[HSE06 on r2SCAN+rVV10 geometries] a free-standing (110) film of 7 cation layers cut from cubic (Fm-3m) ZrO2, bare, held to its symmetry (remark: not checked against measurements; keeps its phase only while its symmetry is held; the k-mesh can miss a band edge): ionisation energy (mean of both faces) = 5.79 eV, mean electron affinity of the two faces = 1.35 eV, computed band-gap energy (counting any surface states) = 4.4 eV
[HSE06 on r2SCAN+rVV10 geometries] free-standing Hf0.5Zr0.5O2 slab (parent phase: tetragonal P42/nmc, orientation: (110), cation layers: 6), indices defined for lattice constants 3.6, 3.6, 5.2 Å, hafnium and zirconium occupying alternate planes, double-sided adsorption with 1 NH3 per side in a 26 Å² cell (remark: this method missed its lab check; it may have no barrier to the lower form; sensitive to the arrangement of H; only metastable; the k-mesh can miss a band edge): ionization energy from the bulk VBM averaged over both surfaces = 7.41 eV
[one-shot HSE06 on r2SCAN+rVV10 orbitals and geometries] a free-standing (011) film of 4 cation layers cut from polar orthorhombic (Pca21) HfO2, polar axis c, 1×2 cell, with 1 × (O²⁻ added on the positive face and O²⁻ taken off on the negative face) per 74 Å² cell, faces named by its polarization as cut (remark: not checked against measurements; the film left that phase as it relaxed, and what it became depends on the search; the k-mesh can miss a band edge): ionization energy at the positive polar face = 7.37 eV, ionization potential (IP) of the negative polar face = 6.56 eV, χ (P⁺ surface) = 2.34 eV, EA (negative polar face) = 1.54 eV, computed band-gap energy (counting any surface states) = 5.0 eV